HSE gives cubic PbTe3 (Im-3m) a calculated band gap of 0.00 eV. HSE gives orthorhombic La2AgInTe5 (Cmc21) a calculated band gap of 1.05 eV. HSE predicts that monoclinic KCuF4 (P21/c) has a calculated band gap of 3.57 eV. HSE gives tetragonal K2ReI2Cl4 (I4/mmm) a calculated band gap of 2.83 eV. HSE gives trigonal CaUTaO6 (P-31c) a calculated band gap of 3.61 eV. HSE predicts that triclinic C24H22CuN4O8 (P-1) has a calculated band gap of 3.93 eV. HSE gives tetragonal CdZnSn2Sb4 (I-4) a calculated band gap of 0.36 eV. r²SCAN gives rhombohedral YMg2Zn9 (R-3m) a calculated band gap of 0.00 eV.